Simulation summary

r²SCAN+rVV10 gives C6H16Cl4CoN2 (C2/c) an effective mass of electrons of 37.00 m_e.

r²SCAN+U gives ZnFe2V3O11 (P-1) an effective mass of electrons of 34.00 m_e.